[r2SCAN] amorphous Ga-Zn mixed oxide with a molar Ga-to-Zn ratio of 5:1, 102 O atoms, defect-free, quenched sample 7 (remark: not checked against measurements; a learned potential made the glass): mean initial-state O 1s binding-energy shift (of the 39 bonded to 2 Ga and 1 Zn, relative to the mean of all) = -0.11 eV, mean initial-state O 1s binding-energy shift (of the 51 bonded to 3 Ga, relative to the mean of all) = 0.10 eV, mean initial-state O 1s binding-energy shift (of the 7 bonded to 3 Ga and 1 Zn, relative to the mean of all) = 0.12 eV
[r2SCAN] a-InGaZnO (In:Ga:Zn = 10:1:1), 18 O atoms (those within 4 Å of the defect) at an O vacancy holding two H (charge 0; as two H on metals; the missing O was bonded to 2 Ga and 1 Zn; nearest metals Ga at 1.6 Å, Ga at 2.1 Å, Zn at 2.1 Å, Ga at 3.2 Å and In at 3.5 Å) (remark: not checked against measurements; a learned potential made the glass; includes a lasting rearrangement of the glass): mean initial-state O 1s binding-energy shift (relative to the same atoms without the defect) = -0.03 eV
[r2SCAN] amorphous In-Zn oxide (In:Zn = 5:1), 18 non-hydroxyl O atoms (those within 4 Å of the defect) at two interstitial H from a split H2 (charge 0; as one H on metal and a hydroxyl; the metals nearest to either H are In at 1.8 Å, Zn at 2.3 Å, Zn at 2.4 Å, In at 2.8 Å and In at 2.8 Å) (remark: not checked against measurements; a learned potential made the glass): mean initial-state O 1s binding-energy shift (relative to the same atoms without the defect) = -0.04 eV
[r2SCAN] amorphous In-Zn oxide (In:Zn = 1:3), 12 non-hydroxyl O atoms (those within 4 Å of the defect) at interstitial H (charge -1; as a hydroxyl; nearest metals Zn at 2.3 Å, Zn at 2.4 Å, Zn at 2.5 Å, Zn at 2.5 Å and Zn at 2.5 Å) (remark: not checked against measurements; a learned potential made the glass; it may ionize in a larger cell; metals trap two of the electrons, and in HSE06 such forms are almost never as stable as charge +1; without the cell's charged background, about 0.2 eV higher per unit of positive charge): mean initial-state O 1s binding-energy shift (relative to the same atoms without the defect) = 0.08 eV
[r2SCAN] a-InGaZnO (In:Ga:Zn = 3:2:1), 10 non-hydroxyl O atoms (those within 4 Å of the defect) at interstitial H (charge -1; as a hydroxyl; nearest metals Ga at 2.3 Å, In at 2.5 Å, Ga at 2.5 Å, In at 2.6 Å and In at 2.9 Å) (remark: not checked against measurements; a learned potential made the glass; metals trap two of the electrons, and in HSE06 such forms are almost never as stable as charge +1; includes a lasting rearrangement of the glass; without the cell's charged background, about 0.2 eV higher per unit of positive charge): mean initial-state O 1s binding-energy shift (relative to the same atoms without the defect) = -0.21 eV
[r2SCAN] a-InGaZnO (In:Ga:Zn = 1:1:2), 23 O atoms (those within 4 Å of the defect) at an O vacancy with one H 4.3 Å away (charge -1; as H on metal; the missing O was bonded to 2 In and 2 Zn; the metals nearest to the vacant site are In at 1.7 Å, Zn at 1.9 Å, Zn at 2.0 Å, Zn at 2.6 Å and Zn at 3.3 Å) (remark: not checked against measurements; a learned potential made the glass; it may ionize in a larger cell; metals trap two of the electrons, and in HSE06 such forms are almost never as stable as charge +1; includes a lasting rearrangement of the glass; without the cell's charged background, about 0.2 eV higher per unit of positive charge): mean initial-state O 1s binding-energy shift (relative to the same atoms without the defect) = -0.02 eV
[r2SCAN] amorphous In-Ga mixed oxide with a molar In-to-Ga ratio of 1:5, 13 O atoms (those within 4 Å of the defect) at an O vacancy (charge 0; the missing O was bonded to 1 In and 2 Ga; nearest metals In at 1.8 Å, Ga at 1.8 Å, Ga at 3.0 Å, Ga at 3.1 Å and Ga at 3.5 Å) (remark: not checked against measurements; a learned potential made the glass): mean initial-state O 1s binding-energy shift (relative to the same atoms without the defect) = -0.16 eV
[r2SCAN] a-InGaZnO (In:Ga:Zn = 2:1:3), 10 non-hydroxyl O atoms (those within 4 Å of the defect) at interstitial H (charge -1; as a hydroxyl; nearest metals Zn at 2.1 Å, Zn at 2.3 Å, Zn at 2.4 Å, In at 2.5 Å and In at 2.7 Å) (remark: not checked against measurements; a learned potential made the glass; the structure isn't a minimum in HSE06; metals trap two of the electrons, and in HSE06 such forms are almost never as stable as charge +1; includes a lasting rearrangement of the glass; without the cell's charged background, about 0.2 eV higher per unit of positive charge): mean initial-state O 1s binding-energy shift (relative to the same atoms without the defect) = -0.04 eV
[r2SCAN] a-InGaZnO (In:Ga:Zn = 1:4:1), 12 O atoms (those within 4 Å of the defect) at an O vacancy (charge +2; the missing O was bonded to 1 In, 2 Ga and 1 Zn; nearest metals Ga at 1.9 Å, Zn at 2.2 Å, In at 2.3 Å, Ga at 2.4 Å and Ga at 3.5 Å) (remark: not checked against measurements; a learned potential made the glass; includes a lasting rearrangement of the glass; without the cell's charged background, about 0.2 eV higher per unit of positive charge): mean initial-state O 1s binding-energy shift (relative to the same atoms without the defect) = 0.15 eV
[r2SCAN] amorphous In-Ga-Zn oxide (In:Ga:Zn = 2:1:2), 13 O atoms (those within 4 Å of the defect) at an O vacancy (charge +2; the missing O was bonded to 3 In and 1 Zn; nearest metals Zn at 2.0 Å, In at 2.2 Å, In at 2.6 Å, Zn at 2.8 Å and In at 3.2 Å) (remark: not checked against measurements; a learned potential made the glass; without the cell's charged background, about 0.2 eV higher per unit of positive charge): mean initial-state O 1s binding-energy shift (relative to the same atoms without the defect) = -0.01 eV
[r2SCAN] amorphous In-Zn mixed oxide with a molar In-to-Zn ratio of 2:1, 20 non-hydroxyl O atoms (those within 4 Å of the defect) at an O vacancy holding two H (charge +2; as one H on metal and a hydroxyl; the missing O was bonded to 4 In; nearest metals In at 2.1 Å, In at 2.3 Å, In at 2.3 Å, In at 2.7 Å and Zn at 3.7 Å) (remark: not checked against measurements; a learned potential made the glass; without the cell's charged background, about 0.2 eV higher per unit of positive charge): mean initial-state O 1s binding-energy shift (relative to the same atoms without the defect) = 0.12 eV
[r2SCAN] amorphous In-Zn mixed oxide with a molar In-to-Zn ratio of 1:1, 12 non-hydroxyl O atoms (those within 4 Å of the defect) at interstitial H (charge +1; as a hydroxyl; nearest metals Zn at 2.5 Å, In at 2.6 Å, In at 2.6 Å, In at 2.7 Å and In at 3.1 Å) (remark: not checked against measurements; a learned potential made the glass; includes a lasting rearrangement of the glass; without the cell's charged background, about 0.2 eV higher per unit of positive charge): mean initial-state O 1s binding-energy shift (relative to the same atoms without the defect) = 0.08 eV
[r2SCAN] a-InGaZnO (In:Ga:Zn = 1:3:2), 14 non-hydroxyl O atoms (those within 4 Å of the defect) at interstitial H (charge -1; as a hydroxyl; nearest metals Ga at 2.5 Å, Zn at 2.5 Å, Zn at 2.6 Å, Ga at 2.7 Å and In at 2.9 Å) (remark: not checked against measurements; a learned potential made the glass; metals trap two of the electrons, and in HSE06 such forms are almost never as stable as charge +1; includes a lasting rearrangement of the glass; without the cell's charged background, about 0.2 eV higher per unit of positive charge): mean initial-state O 1s binding-energy shift (relative to the same atoms without the defect) = -0.07 eV
[r2SCAN] a-In2O3, 10 non-hydroxyl O atoms (those within 4 Å of the defect) at interstitial H (charge -1; as a hydroxyl; nearest metals In at 2.6 Å, In at 2.7 Å, In at 2.9 Å, In at 3.2 Å and In at 3.2 Å) (remark: not checked against measurements; a learned potential made the glass; metals trap two of the electrons, and in HSE06 such forms are almost never as stable as charge +1; includes a lasting rearrangement of the glass; without the cell's charged background, about 0.2 eV higher per unit of positive charge): mean initial-state O 1s binding-energy shift (relative to the same atoms without the defect) = 0.19 eV
[r2SCAN] amorphous In-Ga-Zn oxide (In:Ga:Zn = 4:1:1), 12 O atoms (those within 4 Å of the defect) at interstitial H (charge -1; as H on metal; nearest metals Zn at 1.7 Å, In at 1.8 Å, Ga at 2.8 Å, In at 3.3 Å and In at 3.4 Å) (remark: not checked against measurements; a learned potential made the glass; usually not the lowest form at this charge; without the cell's charged background, about 0.2 eV higher per unit of positive charge): mean initial-state O 1s binding-energy shift (relative to the same atoms without the defect) = 0.02 eV
[r2SCAN] a-InGaZnO (In:Ga:Zn = 3:1:1), 12 O atoms (those within 4 Å of the defect) at an O vacancy (charge 0; the missing O was bonded to 2 In and 2 Zn; nearest metals Zn at 1.5 Å, In at 1.9 Å, In at 2.3 Å, Zn at 2.3 Å and Zn at 3.5 Å) (remark: not checked against measurements; a learned potential made the glass; it may ionize in a larger cell): mean initial-state O 1s binding-energy shift (relative to the same atoms without the defect) = 0.05 eV
[r2SCAN] amorphous In-Ga oxide (In:Ga = 2:1), 12 non-hydroxyl O atoms (those within 4 Å of the defect) at interstitial H (charge -1; as a hydroxyl; nearest metals In at 2.4 Å, In at 2.5 Å, In at 2.5 Å, In at 2.6 Å and Ga at 3.0 Å) (remark: not checked against measurements; a learned potential made the glass; metals trap two of the electrons, and in HSE06 such forms are almost never as stable as charge +1; includes a lasting rearrangement of the glass; without the cell's charged background, about 0.2 eV higher per unit of positive charge): mean initial-state O 1s binding-energy shift (relative to the same atoms without the defect) = -0.03 eV
[r2SCAN] amorphous Ga-Zn mixed oxide with a molar Ga-to-Zn ratio of 1:5, 10 O atoms (those within 4 Å of the defect) at an O vacancy (charge 0; the missing O was bonded to 1 Ga and 3 Zn; nearest metals Zn at 1.4 Å, Zn at 1.8 Å, Zn at 1.9 Å, Ga at 3.0 Å and Zn at 3.4 Å) (remark: not checked against measurements; a learned potential made the glass; includes a lasting rearrangement of the glass): mean initial-state O 1s binding-energy shift (relative to the same atoms without the defect) = -0.13 eV
[r2SCAN] amorphous Ga-Zn oxide (Ga:Zn = 2:1), 15 non-hydroxyl O atoms (those within 4 Å of the defect) at interstitial H (charge +1; as a hydroxyl; nearest metals Ga at 2.3 Å, Zn at 2.5 Å, Zn at 2.5 Å, Ga at 2.9 Å and Ga at 3.1 Å) (remark: not checked against measurements; a learned potential made the glass; without the cell's charged background, about 0.2 eV higher per unit of positive charge): mean initial-state O 1s binding-energy shift (relative to the same atoms without the defect) = 0.16 eV
[r2SCAN] a-InGaZnO (In:Ga:Zn = 3:1:2), 13 non-hydroxyl O atoms (those within 4 Å of the defect) at interstitial H (charge +1; as a hydroxyl; nearest metals Zn at 2.4 Å, Zn at 2.5 Å, Zn at 2.7 Å, Zn at 2.8 Å and Ga at 3.1 Å) (remark: not checked against measurements; a learned potential made the glass; without the cell's charged background, about 0.2 eV higher per unit of positive charge): mean initial-state O 1s binding-energy shift (relative to the same atoms without the defect) = -0.01 eV